Y6CN2S2 (space group #12) | r2SCAN | G: 71.0 GPa | Young's modulus E: 174 GPa | Poisson coefficient: 0.22 | D_calc: 5.05 g/cm^3 | K: 105 GPa | universal anisotropy index A^U: 0.08
CuCo2O4 (copper cobaltite) (space group #141) | r2SCAN+U | E above hull: 2 meV per atom | D_calc: 6.31 g/cm^3